Ba₂BiNbO₆ (I4/m, tetragonal); DFT-HSE06; V/N: 16 A^3/atom
Fe₃OSi (Cmcm, orthorhombic); DFT-HSE06; V/N: 12 A^3/atom
Ag₄CuZn₄ (I4/mmm, tetragonal); DFT-HSE06; V/N: 16 A^3/atom
FeGeNi₆ (P4/mmm, tetragonal); MACE-MPA-0 (machine-learned potential); V/N: 11 A^3/atom